Formula	Space group	System	Method	Remark	Result	lab value
KTlCdSnTe4	I222	(010) surface, 8.4 Å film	GGA-PBEsol	-	surface formation energy 0.19 J/m2	-
CsPb<sub>2</sub>F<sub>5</sub> (cesium lead fluoride)	No. 139	-	GGA-PBEsol	doubtful: two programs disagree under PBEsol	lowest zone-centre optic mode frequency (negative when imaginary) 46.70 cm⁻¹	-
Al<sub>2</sub>As<sub>3</sub>Ga<sub>2</sub>Sb	No. 35	neutral V<sub>As</sub> defect (site 1 of 2), 32-atom supercell, elemental reference states	PBEsol+D3	doubtful: it includes the strain energy of another functional's geometry	ΔE<sub>f</sub> 3.09 eV	-
K<sub>3</sub>InBr<sub>4</sub> (potassium indium bromide)	No. 139	-	BEEF-vdW	doubtful: it includes the strain energy of another functional's geometry	formation energy -1.70 eV atom⁻¹	-
CN<sub>3</sub>Ti<sub>2</sub>V<sub>2</sub> (11-20)	No. 166	film thickness 7.4 Å	v2-sregTM	-	workfunction 3.70 eV	-
Al<sub>2</sub>O<sub>3</sub> (aluminum oxide)	No. 6	Cl<sub>O</sub> defect (site 8 of 9), 1 of 18 replaced	GW (G0W0@r²SCAN)	-	calculated largest energy gap near the Fermi level 3.590 eV; calculated energy gap between occupied and unoccupied states 2.621 eV	undoped Al2O3 (phase not stated): band gap 8.8 eV (approximate)
BaCo<sub>2</sub>B<sub>2</sub> (barium cobalt boride)	No. 139	(101) slab, film thickness 13.7 Å	mBEEF	-	workfunction 3.80 eV	-
CHfN<sub>3</sub>Zr<sub>3</sub>	No. 99	Pb<sub>Zr</sub> defect (next to 6 N), 1 of 12 replaced	AM05	doubtful: it includes the strain energy of another functional's geometry	energy of substitution 6.92 eV	-
BaO<sub>5</sub>SiZr	No. 15	neutral H<sub>i</sub> defect, 32 atoms per supercell	DFT-LDA	doubtful: differences from other cells or methods may come from unequal k-meshes, smearings or other settings	largest local spin magnetic moment μ<sub>spin</sub> 0.276 μB	-
Li4Ba2AsP3	Amm2	-	r²SCAN	-	hole effective mass (harmonic mean over directions) 0.449 m_0; G<sub>Hill</sub> 40.05 GPa; Young's modulus (Voigt–Reuss–Hill average) 92.67 GPa; ω<sub>max</sub>(Γ) of the simulation cell 398.1 cm⁻¹; mixing enthalpy with respect to I4/mmm Li<sub>2</sub>BaAs<sub>2</sub> and I4/mmm Li<sub>2</sub>BaP<sub>2</sub> 4.669 meV atom⁻¹; Voigt-Reuss-Hill Poisson ratio ν<sub>VRH</sub> 0.157	-
PtAu3	I4/mmm	-	BEEF-vdW	doubtful: it includes the strain energy of another functional's geometry	formation energy 0.04 eV atom⁻¹	-
InSiTe<sub>3</sub>	No. 12	two-dimensional (2D) nanosheet, number of layers: 1	TM	-	calculated lowest direct band-gap energy E<sub>dir</sub> 1.068 eV	-
Mo<sub>2</sub>CoNiSi<sub>2</sub> (molybdenum cobalt nickel silicide)	No. 160	(11-20) slab, film thickness 3.9 Å	r²SCAN+rVV10	-	DOS near E<sub>F</sub> (about ±0.2 eV) 0.787 states/eV per atom	-
Ni-Al compound Ni<sub>8</sub>Al	No. 139	-	PET-OMat-S (machine-learned potential)	-	cell volume per atom 11.0 Å^3/atom	-
Rb<sub>2</sub>PdF<sub>6</sub> (rubidium palladium fluoride)	No. 225	(111) slab, film thickness 19.8 Å	GGA-PBEsol	-	ionization energy 6.93 eV	-
FO<sub>3</sub>ScSr<sub>2</sub> (100)	No. 129	film thickness 6.0 Å	SOGGA	-	conduction band minimum below the vacuum level 1.46 eV	-
Mg<sub>6</sub>CdZnO<sub>8</sub> (magnesium cadmium zinc oxide)	No. 65	neutral V<sub>O</sub> defect (next to 5 Mg and 1 Zn), 32-atom supercell, elemental reference states	GGA-PBEsol	-	ΔE<sub>f</sub> 6.00 eV	-
MnCoS<sub>2</sub> (manganese cobalt sulfide)	No. 115	two-dimensional (2D) nanosheet, layer count 2	rev-vdW-DF2	-	workfunction 5.09 eV	-
CdGe<sub>2</sub>MgP<sub>4</sub>	No. 82	Se<sub>P</sub> defect, 1 of 16 replaced	GAM	-	calculated largest energy gap near the Fermi level 1.171 eV; calculated energy gap between occupied and unoccupied states 0.000 eV	-
Ni3GeS2Se2	C2	Au substituting for Ni (site 2 of 2), 1 in 12	HSE	doubtful: it includes the strain energy of another functional's geometry	energy of substitution 0.79 eV	-
Sr<sub>4</sub>Ti<sub>4</sub>O<sub>11</sub> (strontium titanium oxide)	No. 25	-	GGA-PBEsol	-	length of lattice vector a 5.513 Å; lattice parameter b 7.762 Å; c-axis lattice parameter 5.519 Å	-
Mo<sub>2</sub>S<sub>5</sub>Te<sub>3</sub>W<sub>2</sub>	No. 6	neutral V<sub>Te</sub> defect (site 2 of 3), 24-atom supercell, elemental reference states	PET-OMat-S (machine-learned potential)	doubtful: it includes the strain energy of another functional's geometry	ΔE<sub>f</sub> 2.17 eV	-
NbSe<sub>5</sub>Te<sub>3</sub>W<sub>3</sub>	No. 156	Br<sub>Se</sub> defect (site 3 of 5), 1 of 15 replaced	rVV10	-	DOS near E<sub>F</sub> (about ±0.4 eV) 0.448 states/eV per atom	-
As<sub>2</sub>B<sub>5</sub>PSb<sub>2</sub> (010)	No. 44	film thickness 6.9 Å	MS-PBEl	doubtful: it includes the strain energy of another functional's geometry	surface formation energy 1.26 J/m2	-